Calculations on LiTiRhSn [F-43m] with MACE-MPA-0 (machine-learned potential) yield an isotropic aggregate VP of 5.520 km/s, an aggregate shear-wave velocity VS of 2.818 km/s and an elastic Debye temperature θD of 377.3 K.
With OFR2, we obtain for AuPd3 [Cmmm, #65] (at 4.5 GPa) a density of electronic states g(E) within roughly 0.2 eV on either side of the Fermi level of 1.431 states/eV per atom and a mean Fermi velocity ⟨vF⟩ of 2.815 10⁵ m/s.
Calculations on Ca2RuAg3O6 [C2/m] with r²SCAN yield a volume per atom of 15.0 A^3/atom.
With r²SCAN, we obtain for In2Te [Cmcm, #63] (at 4 GPa) an a-axis length of 4.239 Å, a unit-cell parameter b of 12.84 Å, a lattice parameter c of 6.126 Å, a mass per unit volume of 7.116 g/cm³, an average nearest-neighbor distance ⟨dNN⟩ of 3.007 Å and a distance from indium to the closest atom in its first coordination shell of 3.003 Å. Measurements on In2Te (phase not stated) at ambient pressure find a density of 6.47 g/cm³.